Calculated properties

Ba2Mg2AsPH2 (P31m) was studied in HSE06, where its energy relative to the composition-weighted average of BaMgAsH and BaMgPH in their P3m1 forms equals 0.469 meV/atom.